Computed values

## HfZr5N6 [P2/m], biaxially strained by +1.2% in the (001) plane
DFT (PBEsol) results
longest distance from Zr to its first shell of neighbours: 2.313 Å
strain normal to the (001) plane: -0.970 %

## lead zirconium oxide (PbZrO3) [Amm2], biaxially strained by +0.8% in the (010) plane
DFT (r2SCAN) results
longest distance from Zr to its first shell of neighbours: 2.222 Å
strain normal to the (010) plane: -0.605 %

## BaPbZr2O6 [Pmm2], [001] axis strained uniaxially by +0.8%
DFT (PBEsol) results
longest distance from Zr to its first shell of neighbours: 2.229 Å
mean transverse strain: -0.214 %

## ZrTiSi2 [Pmmm], under 6 GPa
DFT (PBEsol) results
longest distance from Zr to its first shell of neighbours: 2.859 Å
change in volume: -4.144 %

## Zr4PtZn [C2/m], +1% uniaxial strain along [100]
DFT (PBEsol) results
longest distance from Zr to its first shell of neighbours: 3.762 Å
mean transverse strain: -0.378 %

## HfZrTa2Se8 [P2/m], biaxially strained by +4.5% in the (001) plane
r2SCAN+D3(BJ) results
longest distance from Zr to its first shell of neighbours: 2.726 Å
strain normal to the (001) plane: -2.132 %

## monoclinic zirconium oxide, biaxially strained by +0.8% in the (100) plane
DFT (PBE) results
longest distance from Zr to its first shell of neighbours: 2.327 Å
strain normal to the (100) plane: -0.595 %

## ZrW2MoN4 [P2/m], biaxially strained by -2% in the (001) plane
DFT (PBEsol) results
longest distance from Zr to its first shell of neighbours: 2.236 Å
strain normal to the (001) plane: 1.015 %

## Zr3S4 [Cmmm], biaxially strained by +1.5% in the (100) plane
DFT (PBE) results
longest distance from Zr to its first shell of neighbours: 2.674 Å
strain normal to the (100) plane: -1.395 %

## Hf2ZrAl [Pmm2], biaxially strained by +0.8% in the (010) plane
DFT (PBEsol) results
longest distance from Zr to its first shell of neighbours: 3.149 Å
strain normal to the (010) plane: -0.723 %

## ZrTi9Ge6 [Amm2], biaxially strained by -0.8% in the (010) plane
DFT (PBEsol) results
longest distance from Zr to its first shell of neighbours: 3.238 Å
strain normal to the (010) plane: 0.509 %

## ZrPtSi2 [Pmn2_1], biaxially strained by -1.5% in the (001) plane
DFT (PBEsol) results
longest distance from Zr to its first shell of neighbours: 3.516 Å
strain normal to the (001) plane: 1.584 %

## HfZr2TiSe8 [P2/m], biaxially strained by +0.5% in the (100) plane
r2SCAN+D3(BJ) results
longest distance from Zr to its first shell of neighbours: 2.701 Å
strain normal to the (100) plane: -0.241 %

## Hf2Zr5CN6 [Cm], biaxially strained by -2.4% in the (001) plane
DFT (PBEsol) results
longest distance from Zr to its first shell of neighbours: 2.317 Å
strain normal to the (001) plane: 1.783 %

## Hf3ZrO8 [Amm2], [001] axis strained uniaxially by +2%
DFT (PBEsol) results
longest distance from Zr to its first shell of neighbours: 2.067 Å
mean transverse strain: -0.208 %

## HfZrN2 [C2/m], [010] axis strained uniaxially by -3.6%
DFT (PBE) results
longest distance from Zr to its first shell of neighbours: 2.313 Å
mean transverse strain: 1.005 %

## Zr2TiGeO8 [Cm], biaxially strained by -3.6% in the (010) plane
DFT (r2SCAN) results
longest distance from Zr to its first shell of neighbours: 2.200 Å
strain normal to the (010) plane: 3.050 %

## ZrTaNb4N6 [C2/m], +1% biaxial strain in the (100) plane
DFT (r2SCAN) results
longest distance from Zr to its first shell of neighbours: 2.265 Å
strain normal to the (100) plane: -0.967 %

## HfZrO4 [Pc], +1% biaxial strain in the (010) plane
DFT (r2SCAN) results
longest distance from Zr to its first shell of neighbours: 2.287 Å
strain normal to the (010) plane: -0.880 %

## ZrTi2GeO8 [P2], [010] axis strained uniaxially by +3%
DFT (PBE) results
longest distance from Zr to its first shell of neighbours: 2.125 Å
mean transverse strain: -1.136 %

## HfZrTi2O8 [C222], [001] axis strained uniaxially by +1.6%
DFT (PBEsol) results
longest distance from Zr to its first shell of neighbours: 2.155 Å
mean transverse strain: -0.663 %

## Zr3Ge3N8 [C2], biaxially strained by -0.5% in the (100) plane
DFT (r2SCAN) results
longest distance from Zr to its first shell of neighbours: 2.188 Å
strain normal to the (100) plane: 0.688 %

## HfZrAs4 [Pmn2_1], biaxially strained by -1.5% in the (100) plane
DFT (LDA) results
longest distance from Zr to its first shell of neighbours: 2.884 Å
strain normal to the (100) plane: 1.245 %

## BaSc2ZrS4 [C2/m], biaxially strained by +0.75% in the (001) plane
DFT (PBE) results
longest distance from Zr to its first shell of neighbours: 2.725 Å
strain normal to the (001) plane: -0.674 %

## Zr4CN3 [Cmmm], [001] axis strained uniaxially by +1%
DFT (PBE) results
longest distance from Zr to its first shell of neighbours: 2.333 Å
mean transverse strain: -0.247 %

## Hf3ZrTiN5 [Imm2], biaxially strained by +0.75% in the (001) plane
DFT (r2SCAN) results
longest distance from Zr to its first shell of neighbours: 2.309 Å
strain normal to the (001) plane: -0.505 %

## SrZrGaSb [Amm2], [100] axis strained uniaxially by -1%
DFT (PBE) results
longest distance from Zr to its first shell of neighbours: 2.967 Å
mean transverse strain: 0.576 %

## BaZrTe6 [Amm2]
PBE+D3(BJ) results
longest distance from Zr to its first shell of neighbours: 3.189 Å

## Hf2ZrVO8 [Cmmm], biaxially strained by -1.2% in the (001) plane
DFT (r2SCAN) results
longest distance from Zr to its first shell of neighbours: 2.113 Å
strain normal to the (001) plane: 0.912 %

## calcium zirconium trioxide (CaZrO3) [Cm], biaxially strained by -1.6% in the (010) plane
DFT (r2SCAN) results
longest distance from Zr to its first shell of neighbours: 2.264 Å
strain normal to the (010) plane: 1.516 %

## ZrTa2TiSi4 [Pmm2], -1.5% uniaxial strain along [010]
DFT (PBE) results
longest distance from Zr to its first shell of neighbours: 3.018 Å
mean transverse strain: 0.516 %

## Ce3ZrO8 [C2/m], at 5 GPa
DFT (PBEsol) results
longest distance from Zr to its first shell of neighbours: 2.243 Å
change in volume: -2.285 %